| crystal | symmetry | case | functional | remark | result |
|---|---|---|---|---|---|
| cubic cobalt monoaluminide | Pm-3m, No. 221 | randomly located oxygen interstitial defects (O_i), 2.8 per 100 lattice sites | GGA-PBEsol | the interstitials may not be on their most stable site | mass density 6.25 g/cc; volume change relative to the perfect crystal with the same number of lattice sites (uncertainty at least 0.5 percentage points) 2.8 % |
| Pca2_1 HfO2:(Al,Ge) with 12.5% Al and 6.25% Ge on the cation sublattice and 3.12% charge-compensating V_O on the O sublattice | - | stress-free, one quasi-random Hf26Al4Ge2O62 cell | r2SCAN+rVV10 | the polar phase is strongly distorted | ρ 9.429 g/cc; effective IR-active phonon frequency 285 cm-1 |
| t-ZrO2:B (P42/nmc) with 6.25% B on the cation sublattice and 1.56% charge-compensating V_O on the O sublattice | - | stress-free, one quasi-random Zr30B2O63 cell | r2SCAN+rVV10 | the tetragonal cell is distorted, and is tetragonal only on average | ρ 5.822 g/cc; effective IR-active phonon frequency 274 cm-1 |
| cubic trichromium silicide | Pm-3n, No. 223 | random distribution of silicon vacancies, 6.2 per 100 lattice sites, or 25% of the Si sites | GGA-PBEsol | - | mass density 6.85 g/cc; volume change relative to the perfect crystal with the same number of lattice sites (uncertainty at least 0.5 percentage points) -3.1 % |
| tetragonal (P42/nmc) ZrO2 with Al on 6.25% of the cation sites, Si on 3.12% of the cation sites and compensating vacancies on 1.56% of the O sites | - | stress-free, one quasi-random Zr29Al2SiO63 cell | r2SCAN+rVV10 | the tetragonal cell is distorted, and is tetragonal only on average | ρ 5.832 g/cc |
| wurtzite-structure AlN with an overall cation-site Y fraction of 16.7% and the dopants filling adjacent cation layers along c in turn | - | stress-free, Al40Y8N48 cell | r2SCAN+rVV10 | - | ρ 3.705 g/cc; effective polar-mode frequency perpendicular to the c-axis 585 cm-1; effective polar phonon frequency (∥ c) 566 cm-1 |
| CuAl2 | I4/mcm | antisite disorder, long-range order parameter -0.01, where 1 is ordered and 0 random | GGA-PBEsol | the lattice partly rebuilt itself on relaxing; a cell changed shape, which a film might not allow | mass density 4.37 g/cc; volume change relative to the perfect crystal with the same number of lattice sites (uncertainty at least 0.5 percentage points) 2.7 % |
| tetragonal titanium trialuminide | I4/mmm, No. 139 | random distribution of Al on the Ti sublattice, D022 structure, 6.2 per 100 lattice sites, or 25% of the Ti sites | GGA-PBEsol | - | mass density 3.25 g/cc; volume change relative to the perfect crystal with the same number of lattice sites (uncertainty at least 0.5 percentage points) 1.3 % |
| solid Ga2(C8H15N2)2(Et)4 (C8H15N2 has SMILES CCC(C)N=C1CCC[N-]1) | - | molecular crystal, space group P21/c, 2 formula units per primitive cell, hypothetical packing copied from the Al analogue | rev-vdW-DF2 | - | mass density 1.342 g/cc; length of the crystallographic unique axis 19.351 angstrom; lowest optical phonon frequency at Γ 28 cm-1 |
| Al4Ca | I4/mmm | antisite disorder, long-range order parameter 0.75, where 1 is ordered and 0 random | GGA-PBEsol | the lattice partly rebuilt itself on relaxing; a cell changed shape, which a film might not allow | mass density 2.35 g/cc; volume change relative to the perfect crystal with the same number of lattice sites (uncertainty at least 0.5 percentage points) 0.9 % |
| wurtzite BeO with 16.7% Zn on the cation sublattice | - | stress-free, one quasi-random Be40Zn8O48 cell | r2SCAN+rVV10 | - | ρ 3.787 g/cc; effective polar-mode frequency perpendicular to the c-axis 645 cm-1; effective polar phonon frequency (∥ c) 607 cm-1 |
| Sn(C14H22N2) (solid) | - | molecular crystal, space group Cmcm, 2 formula units per primitive cell | rev-vdW-DF2 | - | mass density 1.566 g/cc; shortest of the three unit-cell edge lengths 6.856 angstrom; second-longest unit-cell edge 10.593 angstrom; longest lattice parameter 19.690 angstrom; lowest optical phonon frequency at Γ 23 cm-1 |
| t-Hf0.5Zr0.5O2:Ba (P42/nmc) with 3.12% Ba on the cation sublattice and 1.56% charge-compensating V_O on the O sublattice | - | clamped to the polar phase's (111) plane at +2% biaxial strain, in its own lowest orientation, one quasi-random Zr16Hf15BaO63 cell | r2SCAN+rVV10 | the tetragonal cell is distorted, and is tetragonal only on average | ρ 7.971 g/cc; effective IR-active phonon frequency 252 cm-1 |
| P42/nmc tetragonal Hf0.5Zr0.5O2 containing 18.8% germanium on the metal sites | - | stress-free, one quasi-random Hf13Zr13Ge6O64 cell | r2SCAN+rVV10 | the tetragonal cell is distorted, and is tetragonal only on average | ρ 7.806 g/cc; effective IR-active phonon frequency 263 cm-1 |
| HfO2 (polar orthorhombic, No. 29) doped with La and Nb on 6.25% and 6.25% of the cation sites respectively | - | (001) film at -2% biaxial strain, one quasi-random Hf28La2Nb2O64 cell | r2SCAN+rVV10 | - | ρ 10.230 g/cc; effective IR-active phonon frequency 311 cm-1 |
| La/Mo co-doped tetragonal ZrO2 (P42/nmc) with 6.25% La and 3.12% Mo on the cation sites | - | stress-free, one quasi-random Zr29La2MoO64 cell | r2SCAN+rVV10 | - | ρ 6.116 g/cc; effective IR-active phonon frequency 235 cm-1 |
| HfO2:Ba (Pca2₁, 9.38% cation-site substitution, 4.69% of O sites vacant for charge balance) | - | stress-free, one quasi-random Hf29Ba3O61 cell | r2SCAN+rVV10 | a more distorted form of the stress-free polar phase is lower | ρ 9.954 g/cc; effective IR-active phonon frequency 286 cm-1 |
| silicon-doped monoclinic HfO2, S.G. P21/c, 3.12% cation-site doping, 3.12% of O sites vacant and uncompensated | - | stress-free, one quasi-random Hf31SiO62 cell | r2SCAN+rVV10 | - | ρ 9.929 g/cc; effective IR-active phonon frequency 344 cm-1 |
| TaN | P-6m2 | randomly placed Si atoms on Ta sites, 2.9 per 100 lattice sites, or 6% of the Ta sites | GGA-PBEsol | - | mass density 14.6 g/cc; volume change relative to the perfect crystal with the same number of lattice sites (uncertainty at least 0.5 percentage points) -0.5 % |
| P21/c HfO2 co-doped with 12.5% Gd and 6.25% Ti on the cation sublattice, charge-compensated by vacancies on 3.12% of O sites | - | stress-free, one quasi-random Hf26Gd4Ti2O62 cell | r2SCAN+rVV10 | - | ρ 9.479 g/cc; effective IR-active phonon frequency 324 cm-1 |
| polar orthorhombic (Pca21) Hf0.5Zr0.5O2 with Ca on 6.25% of the cation sites and compensating vacancies on 3.12% of the O sites | - | (111) film at +2% biaxial strain, one quasi-random Hf15Zr15Ca2O62 cell | r2SCAN+rVV10 | - | ρ 7.696 g/cc; effective IR-active phonon frequency 273 cm-1 |
| tetragonal (P42/nmc) HfO2 co-doped with Al on 12.5% and Si on 6.25% of the cation sites, with compensating vacancies on 3.12% of the O sites | - | stress-free, one quasi-random Hf26Al4Si2O62 cell | r2SCAN+rVV10 | the tetragonal cell is distorted, and is tetragonal only on average | ρ 9.290 g/cc; effective IR-active phonon frequency 267 cm-1 |
| wurtzite GaN with 16.7% Sc on the cation sublattice | - | (0001) film at 0% biaxial strain, one quasi-random Ga40Sc8N48 cell | r2SCAN+rVV10 | - | ρ 5.614 g/cc; effective polar-mode frequency perpendicular to the c-axis 548 cm-1; effective polar phonon frequency (∥ c) 503 cm-1 |
| wurtzite-structure AlN containing 16.7 at.% magnesium and 16.7 at.% titanium relative to total cations | - | stress-free, one quasi-random Al32Mg8Ti8N48 cell | r2SCAN+rVV10 | - | ρ 3.324 g/cc; effective polar-mode frequency perpendicular to the c-axis 627 cm-1; effective polar phonon frequency (∥ c) 549 cm-1 |
| t-HfO2:Al (P42/nmc) with 6.25% Al on the cation sublattice and 1.56% charge-compensating V_O on the O sublattice | - | clamped to the polar phase's (111) plane at +1% biaxial strain, in its own lowest orientation, one quasi-random Hf30Al2O63 cell | r2SCAN+rVV10 | the tetragonal cell is distorted, and is tetragonal only on average | ρ 9.993 g/cc; effective IR-active phonon frequency 239 cm-1 |
| wurtzite-structure Al0.67Sc0.33N containing 8.33 at.% magnesium and 8.33 at.% silicon relative to total cations | - | stress-free, one quasi-random Al24Sc16Si4Mg4N48 cell | r2SCAN+rVV10 | - | ρ 3.363 g/cc; effective polar-mode frequency perpendicular to the c-axis 602 cm-1; effective polar phonon frequency (∥ c) 480 cm-1 |
| solid Al2(C6H14NO)2(Me)4 (C6H14NO has SMILES CNCC(C)(C)C[O-]) | - | molecular crystal, space group P21/c, 2 formula units per primitive cell | rev-vdW-DF2 | - | mass density 1.110 g/cc; length of the crystallographic unique axis 11.602 angstrom |
| vacancy-compensated Y-doped HfO2 (monoclinic, P21/c) with 6.25% Y on cation sites and 1.56% vacancies on O sites | - | clamped to the polar phase's (111) plane at +1% biaxial strain, in its own lowest orientation, one quasi-random Hf30Y2O63 cell | r2SCAN+rVV10 | - | ρ 10.260 g/cc; effective IR-active phonon frequency 338 cm-1 |
| wurtzite Al0.67Sc0.33N with 16.7% Y on the cation sublattice | - | (0001) film at -3% biaxial strain, one quasi-random Al24Sc16Y8N48 cell | r2SCAN+rVV10 | - | ρ 3.858 g/cc; effective polar-mode frequency perpendicular to the c-axis 568 cm-1; effective polar phonon frequency (∥ c) 471 cm-1 |
| HfO2 (polar orthorhombic, No. 29) doped with Sc and Nb on 6.25% and 6.25% of the cation sites respectively | - | stress-free, one quasi-random Hf28Sc2Nb2O64 cell | r2SCAN+rVV10 | - | ρ 9.925 g/cc; effective IR-active phonon frequency 310 cm-1 |
| wurtzite GaN with 33.3% La on the cation sublattice | - | (0001) film at +1% biaxial strain, one quasi-random Ga32La16N48 cell | r2SCAN+rVV10 | - | ρ 6.237 g/cc; effective polar-mode frequency perpendicular to the c-axis 366 cm-1; effective polar phonon frequency (∥ c) 328 cm-1 |
| polar orthorhombic (Pca21) HfO2 with Y on 6.25% of the cation sites and Nb on 6.25% of the cation sites | - | (001) film at +2% biaxial strain, one quasi-random Hf28Y2Nb2O64 cell | r2SCAN+rVV10 | - | ρ 9.665 g/cc; effective IR-active phonon frequency 280 cm-1 |